Computed values

PBEsol+SOC predicts that the (11-20) surface of CoNi (P-6m2) (3.7 Å film) has a calculated electronic band gap of 0.00 eV. r²SCAN gives the (11-20) surface of Ga3AlAs3Sb (R3m) (4.1 Å film) an EA of 3.62 eV. r²SCAN predicts that trigonal RuNb2 (P-3m1, trigonal) has an E_f of -0.28 eV atom⁻¹. r²SCAN gives orthorhombic Zn3AuSr4 (Pmm2, orthorhombic) an a-axis lattice constant of 4.576 Å, a length of lattice vector b of 4.585 Å and a c-axis lattice parameter of 11.76 Å. BEEF-vdW predicts that monoclinic NbZr2Se6 (C2/m, monoclinic) has a DOS within ~0.2 eV of EF of 0.393 states/eV per atom. GGA-PBEsol gives K on the Sc site (site 1 of 2) in rhombohedral ScY3O6 (R-3, rhombohedral) (site fraction 1/4) a cell spin magnetic moment of 2 Bohr magnetons and a maximum local spin moment of 0.192 Bohr magnetons. WC gives Cl on the O site (site 3 of 3) in tetragonal Nb4Ba3KO12 (P4/mmm, tetragonal) (site fraction 1/24) (remark: doubtful: it includes the strain energy of another functional's geometry) a substitution energy of 4.32 eV. optB88-vdW predicts that CrB-type YGe (Cmcm) has a calculated electronic band gap of 0.00 eV. As measured, YGe (Cmcm) has a band gap of 0 eV (metallic, no gap). HSE predicts that tetragonal Zn2PtTa (P4mm, tetragonal) has a DOS within ~0.4 eV of EF of 0.251 states/eV per atom. HSE gives the neutral Se vacancy (5-fold site) in monoclinic Hf3BSe3 (P21/m, monoclinic) (28-atom supercell) a DOS within ~0.4 eV of EF of 0.246 states/eV per atom. MACE-MPA-0 (machine-learned potential) predicts that monoclinic ZrHg3Se2Br6 (001) (P21/c, monoclinic) (13.5 Å thick) has a γ_surf of 0.17 J m-2. BEEF-vdW predicts that orthorhombic Rh5V3 (Amm2, orthorhombic) has a DOS within ~0.4 eV of EF of 1.062 states/eV per atom. TM gives a neutral Pd interstitial in La2Pd6Sn (P-3) (27-atom cell, from the pure elements) (remark: doubtful: it includes the strain energy of another functional's geometry) an E_f of 0.93 eV. GGA-PBEsol gives Pt5Ni7 (C2/m) an a-axis lattice constant of 7.371 Å, a length of lattice vector b of 7.468 Å and a c-axis lattice parameter of 5.772 Å. r2SCAN+D4+SOC predicts that rhombohedral cesium dibromoiodide (10-10) (R-3m, rhombohedral) (3.7 Å thick) (remark: doubtful: a label or description may not fit the structure that was computed) has an ionization potential (IP) of 6.48 eV. HSE03 predicts that Ni on the Mn site in monoclinic H2MnPCO6 (C2/m, monoclinic) (site fraction 1/4) has a calculated width of the largest electronic gap close to EF of 3.960 eV, a calculated gap between the highest occupied and lowest unoccupied levels of 3.960 eV, a cell spin magnetic moment of 17 Bohr magnetons and a maximum local spin moment of 4.530 Bohr magnetons. r²SCAN predicts that Zn on the Pd site (site 1 of 3) in monoclinic Ni5Pd3Ge4 (Pm, monoclinic) (site fraction 1/6) has a substitution energy of 0.67 eV. r²SCAN gives monoclinic Ni5Pd2Co2 (C2/m, monoclinic) a DOS within ~0.2 eV of EF of 0.892 states/eV per atom, a spin polarization near EF of -72.12 % and a maximum local spin moment of 2.088 Bohr magnetons. r²SCAN gives the (110) surface of Mn3Fe4Co2Ni (Pmmm) (8.0 Å film) a net magnetic moment μ of 2.55 μB per atom. SCAN gives monoclinic ordered Na1.5Li0.5MnBr2Cl2 (Pm, monoclinic) (remark: doubtful: it includes the strain energy of another functional's geometry) an E_f of -1.75 eV atom⁻¹. GGA-PBEsol gives monoclinic Al3Cu2Sr4 (C2/m, monoclinic) a DOS within ~0.2 eV of EF of 0.672 states/eV per atom. HSE12s gives the (110) surface of MgCdTe2 (Pmc21) (15.8 Å film) a calculated electronic band gap of 2.62 eV. rev-vdW-DF2 predicts that Ta on the Zr site (site 1 of 2) in hexagonal Zr6HfSc (P-6m2, hexagonal) (site fraction 1/18) has a DOS within ~0.4 eV of EF of 1.014 states/eV per atom. GGA-PBEsol predicts that Au4Cu (I4/m) has an E_f of -0.01 eV atom⁻¹.